| Formula | Space group | Functional | Compression modulus [GPa] |
|---|---|---|---|
| rhodium niobium oxide (Rh3Nb4O14) | P42/mnm, tetragonal | r²SCAN | 238 |
| Co10Pt20BP4 | P4/m | r²SCAN | 224 |
| Zr3AlGe2Si3 | Fdd2, orthorhombic | r²SCAN | 123 |
| Ba4PbZn2Ge3O14 | P21 | r²SCAN | 76 |